Calculated properties

compound	space group	system	theory	remark	result
Cl_O in low-density a-InGaZnO4 (5.24 g/cm³)	-	where the host O had one 1.82 Å bond to Ga and two bonds to In of 2.15 and 2.19 Å	HSE06 (relaxed in HSE06)	a learned potential made the glass; not checked against measurements; one site in one model; includes a lasting rearrangement of the glass	transition level below conduction band (+1/-1) -0.42 eV
amorphous In-Ga-Zn oxide (In:Ga:Zn = 1:3:2)	-	H atom (of a hydroxyl; nearest O at 1.007 and 1.65 Å; its O has Ga at 1.88 Å (which has 4 O), In at 2.14 Å (5 O)) at interstitial H (charge +1; as a hydroxyl; nearest metals Ga at 2.4 Å, In at 2.7 Å, In at 2.7 Å, Ga at 3.0 Å and Zn at 3.3 Å)	HSE06 on r2SCAN geometries	such values missed their lab check, which had only other elements; a learned potential made the glass	quadrupole coupling C_Q of ²H 0.176 MHz; field-gradient asymmetry η 0.08
CaSn3	Pm-3m	r2SCAN structure	hybrid DFT (HSE06)	the lattice has imaginary phonons at 295 K in one or more functionals	ballistic conductance per area (across the (001) plane) 0.370 ×10¹⁵ S/m²; ballistic conductance per area (across the (110) plane) 0.380 ×10¹⁵ S/m²; ballistic conductance per area (across the (111) plane) 0.379 ×10¹⁵ S/m²
amorphous Si3N4 surface with 4.3 NH2 nm⁻² and 4.3 NH nm⁻²	-	reaction [C5H7O2]* + WF6 → F* + [C5H7O2]WF5 at a full inhibitor layer of acetylacetone (enol) (bound by Hacac + NH2* → C5H7O2* + NH3; 3.4 per nm²), surface cell area 1.16 nm², p = 10 Pa	transition-state theory on r2SCAN+rVV10	not checked against measurements; a higher saddle may lie on the way; an unconfirmed saddle; its edge-sharing tetrahedra may be unusually reactive; one patch of a glass that a learned potential made; the slab has a lower form; with estimated vibrations	log10 of the prefactor of the reaction from the adsorbed state in s⁻¹ (400 °C) 12.7; log10 of the rate constant of the reaction from the adsorbed state in s⁻¹ (400 °C) -9.0
HfOBr⁻ + Br dissociation channel of electron attachment to an isolated HfOBr2 molecule	-	-	r2SCAN-D4//ωB97X-D3(BJ)	not checked against measurements	thermochemical threshold energy at 0 K 2.69 eV
net reaction MoBr4(gas) + 2 HCOOH(gas) → Mo(solid) + 2 CO2(gas) + 4 HBr(gas)	-	-	rev-vdW-DF2	this method missed its lab check, putting depositions too far uphill	electronic reaction energy 0.85 eV; reaction free energy with each gas at 1 bar (200 °C) -1.22 eV; reaction free energy with each gas at 1 bar (300 °C) -1.57 eV; reaction free energy with each gas at 1 bar (400 °C) -1.91 eV
H/Si(100)-(2×1) at one H per dimer atom	-	reaction Si-H* + HfCl4 → Si-Cl* + HfHCl3, 1.18 nm² surface unit cell	rev-vdW-DF2//r2SCAN+rVV10	r2SCAN+rVV10 missed its lab check on barriers	activation barrier (from the adsorbed state) 1.11 eV; transition-state energy (relative to the separated reactants) 0.69 eV
Sc-doped polar orthorhombic (Pca2_1) ZrO2 with Sc on 6.25% of cation sites, compensating vacancies on 1.56% and uncompensated vacancies on 3.12% of the O sites	-	stress-free, one Zr30Sc2O61 SQS, monodomain, 1 = long axis, 3 = polarization direction with fluorite as the nonpolar reference	DFT (PBEsol)	not checked against measurements	piezoelectric constant d33 -4.1 pm/V; piezoelectric constant d31 -0.9 pm/V; piezoelectric constant d32 -2.8 pm/V; piezoelectric constant d15 -2.3 pm/V; piezoelectric constant d24 10.0 pm/V; piezoelectric constant d33,f of a clamped film (along c) -5.38 pm/V
gas-phase ligand exchange Ru(Me-amd)2(CO)2 + Al(CH3)3 → Ru(Me-amd)(CH3)(CO)2 + Al(Me-amd)(CH3)2	-	Me-amd: N,N'-dimethylacetamidinate	PW6B95-D3(BJ)//ωB97X-D3(BJ)	not checked against measurements	transition-state enthalpy at 298 K (relative to the separated reactants, singlet path, step 1 of 2) -32.8 kJ/mol
Mo(NMe2)4 adsorbed on amorphous SiO2 with 4.1 OH per nm²	-	undissociated, 0.69 molecules/nm²	RPBE-D3//r2SCAN+rVV10	the same calculation in r2SCAN+rVV10 missed its lab check; one small patch, and a learned potential made the glass; the surface is metastable, as it has a lower form; at best metastable, as a reacted form is lower in r2SCAN+rVV10	adsorption energy (negative if bound) -1.35 eV
substrate-free ZrO2 film 5 cation layers thick, cut parallel to the (101) plane of the tetragonal P42/nmc crystal	-	top and bottom surfaces each with 1 H2O added per 45 Å², Miller indices of the 3.6 × 3.6 × 5.2 Å cell	r2SCAN+rVV10	not checked against measurements	mean bond length of O bound to 3 cations (at the surface) 2.18 Å; mean Bader charge of O bound to 3 cations (at the surface) -1.34 e; mean bond length of O bound to 4 cations (at the surface) 2.22 Å; mean Bader charge of O bound to 4 cations (at the surface) -1.34 e; mean bond length of OH bound to 1 cation (at the surface) 2.01 Å; mean Bader charge of OH bound to 1 cation (at the surface) -0.65 e
the gas-phase reaction BiMe2(NEtMe) → BiMe2 + NEtMe	-	-	PBE0-D3(BJ)	-	Bi-N distance to the leaving ligand in the reactant 2.181 Å; total Wiberg-Mayer bond order to the leaving ligand 0.80; relaxed force constant of the bond that breaks 195 N/m; Bader charge on the leaving ligand in the reactant -0.48 e; electronic dissociation energy to unrelaxed fragments 191 kJ/mol
bare wurtzite ZnO(10-10)	-	ordered monolayer of the phosphonic acid C4H11O3P (R-PO(OH)2 → RPO3H* + H*, R = butyl, H* on a surface anion), packing density 3.98 molecules/nm², 2 per supercell	rev-vdW-DF2	a proton has passed between the heads, so the equation gives their average form	number of gauche bonds in the tails 0 per cell; mean number of bonds to the surface 1.5 per molecule; mean bond length from the molecule's O to the surface's Zn 1.93 Å
gas-phase ion-pair formation e⁻ + AlMeCl → AlCl⁺ + CH3⁻ + e⁻	-	-	PBE0-D3(BJ)//ωB97X-D3(BJ)	not checked against measurements	thermochemical threshold energy at 0 K 10.77 eV
CH2C(O)CHCHCHCH + O → CHCHCHCHC(CH)O + OH reaction with all species adsorbed on Ir(211)	-	-	rev-vdW-DF2	this method missed its lab check; a much lower path may exist	activation barrier from the separately adsorbed reactants 1.83 eV
V	Im-3m	interstitial O, most stable site, O next to 6 V, O taken from H2O with release of H2	DFT (r2SCAN)	this method missed its lab check on heats of solution; run without spin, though r2SCAN would give the crystal moments	solution energy (without zero-point energy) -2.31 eV; solution energy (with zero-point energy) -2.52 eV
near-interfacial H_i defect in an a-HfO2/a-InGaZnO4 stack	-	depth of 5.4 Å in amorphous InGaZnO4 from interface 2, 1 O neighbor(s) in charge state +1, 1 O neighbor(s) in charge state -1	hybrid DFT (HSE06)	one site in one model; the H stays a proton, with its electrons on the stack's own atoms	net spin moment (charge state -1) 0.00 μB; length of the H atom's shortest bond, to O (charge state -1) 0.984 Å; intrinsic atomic orbital (IAO) charge of the H atom (charge state -1) 0.38 e
surface reaction Al(CH3)I_ads → Al(CH3)_ads + I_ads on Al3Sc(111), Al/Sc termination	-	-	harmonic transition-state theory on r2SCAN+rVV10//rev-vdW-DF2	the same calculation in rev-vdW-DF2 missed its lab check on barriers	log10 of the forward rate constant in s⁻¹ (200 °C) 12.1; log10 of the forward rate constant in s⁻¹ (300 °C) 12.2; log10 of the forward rate constant in s⁻¹ (400 °C) 12.2; log10 of the backward rate constant in s⁻¹ (300 °C, per site at unit coverages) 10.1
Ce on the Hf sublattice at the 180° domain boundary on (100) in polar orthorhombic Hf0.5Zr0.5O2 (Pca2_1, No. 29)	-	with the tetragonal pattern reversed and the polar layers in register, cations ordered in planes that alternate along c, charge 0, defect at (0, 0, 0) of the non-polar parent's cell, one defect per 51 Å² of wall, wall moving with oxygen crossing the cation plane	r2SCAN+rVV10	not checked against measurements; the wall slides freely from some places	highest overall climb for the wall to pass the defect (easier direction) 0.367 eV; highest overall climb for the wall to pass the defect (harder direction) 0.414 eV
peracetic acid (PAA) oxidation of the Si–Si bond of the Si model cluster Si(OH)3–SiH3 in aqueous solution	-	explicit solvation by 3 extra waters, 1 molar etchant, oxidation in more than one elementary step	ωB97M-V/SMD//B3LYP-D4	this method missed its lab check	electronic energy of the reactant complex relative to the separated reactants -44.8 kJ/mol; electronic energy of the first transition state relative to the separated reactants (Si-O forms) 17.6 kJ/mol; electronic energy of the intermediate relative to the separated reactants (adduct) -8.0 kJ/mol; electronic energy of the second transition state relative to the separated reactants (Si-O forms, Si-Si breaks and O-O breaks) 7.0 kJ/mol; electronic energy of the product complex relative to the separated reactants -605.9 kJ/mol
amorphous In-Ga-Zn oxide (In:Ga:Zn = 2:3:1)	-	O atom (neighbours Ga at 1.83 Å (which has 4 O), Zn at 1.95 Å (4 O), Zn at 1.98 Å (4 O); 2.85 Å from the defect) at an O vacancy holding one H (charge -1; as H on metal; the missing O was bonded to 1 In, 2 Ga and 1 Zn; nearest metals Zn at 1.5 Å, Ga at 1.8 Å, Ga at 2.1 Å, Zn at 2.6 Å and In at 3.6 Å)	HSE06 ΔSCF on r2SCAN geometries	not checked against measurements; a learned potential made the glass; metals trap two of the electrons, and in HSE06 such forms are almost never as stable as charge +1; without the cell's charged background, about 0.2 eV higher per unit of positive charge	core-level O 1s binding-energy shift (relative to its element's mean in the defect-free film) -0.46 eV
reaction Cu(CH3N(CH3)CH2CH(CH2)O)(dmap)* → Cu(dmap)* + CH3N(CH3)CH2CH(CH2)O* on Al-terminated θ-CuAl2(001)	-	dmap: 1-dimethylamino-2-propoxide	harmonic transition-state theory on r2SCAN+rVV10//rev-vdW-DF2	the same calculation in rev-vdW-DF2 missed its lab check on barriers; a bond is so stretched that an adsorbate may be little more than its pieces; the barrier may be too low, as DFT didn't follow the whole path	log10 of the forward rate constant in s⁻¹ (200 °C) 8.6; log10 of the forward rate constant in s⁻¹ (300 °C) 9.3; log10 of the forward rate constant in s⁻¹ (400 °C) 9.8
Cl substituting for Al at the coincidence interface of RuAl(110) with N-terminated TiN(111)	-	one solute atom per 1.64 nm², matched at 13:21 surface cells, rotated by 11.3°, TiN strained by 1.7% and -1.2%	DFT (r2SCAN)	this method missed its lab check; an idealized interface, with no sites tried inside the TiN; the host has moments that may be an artifact; may not be fully relaxed	Rice-Wang change in the work of separation per solute atom (negative if embrittling) (solute on the RuAl fracture surface) -2.42 eV; change in the work of separation per area (solute on the RuAl fracture surface) -0.24 J/m²
amorphous In-Zn oxide (In:Zn = 1:3)	-	O atom (bonded to 2 In and 2 Zn at 1.98 to 2.25 Å), defect-free, quenched sample 1	LAK on r2SCAN geometries	such values missed their lab check; a learned potential made the glass	quadrupole coupling C_Q of ¹⁷O 1.78 MHz
isolated neutral Tc–Pd atom pair	-	lowest state found, head-on (180° c.m. scattering), c.m. energies	scalar-relativistic r2SCAN	not checked against measurements	distance of closest approach (at 1000 eV) 0.691 Å; distance of closest approach (at 3000 eV) 0.491 Å
rutile magnesium fluoride	-	In at the Mg position (In(Mg))	r2SCAN with HSE06 band edges	such peaks were too low in GaN; this method missed its lab check on levels	emission peak if radiative (hole capture at charge 0) 4.73 eV
gaseous MoH	-	name: molybdenum monohydride	CCSD(T)//ωB97X-D3(BJ)	not checked against measurements; spin-contaminated	vertical electron affinity 0.56 eV
the gas-phase dissociative electron attachment e⁻ + Zr(OiPr)4 → Zr(OiPr)3⁻ + OiPr	-	-	ωB97M-V//ωB97X-D3(BJ)	not checked against measurements	thermochemical threshold energy at 0 K 4.67 eV
C absorbed interstitially just beneath the NiSi(111) surface with Ni/Si termination	-	axes b < a < c, 1.3 C atoms/nm², most stable site up to 2.15 Å deep	rev-vdW-DF2	a host atom moved far off its site	largest displacement of a host atom 1.49 Å; strain energy of the host lattice 1.37 eV
a Si dangling bond (backed by two N and one O) near the interface of Si2N2O on Si(001)	-	3.4 Å into the amorphous Si2N2O from interface 2, total charge 0, reaction: Si-H + NH3 → Si-NH2 + H2	r2SCAN + harmonic transition-state theory	one path at one site in one model; the bonds that change differ from those named; only H's modes are counted; no tunnelling; not checked against measurements	kinetic isotope effect on the forward rate, hydrogen over deuterium (at 125 °C) 5.0; kinetic isotope effect on the forward rate, hydrogen over deuterium (at 400 °C) 2.7; kinetic isotope effect on the reverse rate, hydrogen over deuterium (at 125 °C) 2.0; kinetic isotope effect on the reverse rate, hydrogen over deuterium (at 400 °C) 2.0
iPrOH adsorbed on bare TiN(111), ending in Ti	-	undissociated, 1.08 molecules/nm²	rev-vdW-DF2	the same calculation in r2SCAN+rVV10 missed its lab check; at best metastable, as a reacted form is lower in r2SCAN+rVV10	adsorption energy (negative if bound) -1.24 eV
NbAs	I41md	free-standing 0.69 nm thick (100) film, 4 atomic layers, 300 K, current along [001]	PBEsol on rescaled r2SCAN geometries	not checked against measurements; a slightly lower magnetic state may exist	ballistic conductance per width (Fermi level shifted by -0.2 eV) 0.919 G₀/nm; ballistic conductance per width (Fermi level shifted by -0.1 eV) 1.44 G₀/nm; ballistic conductance per width (Fermi level shifted by +0.1 eV) 2.38 G₀/nm; ballistic conductance per width (Fermi level shifted by +0.2 eV) 2.64 G₀/nm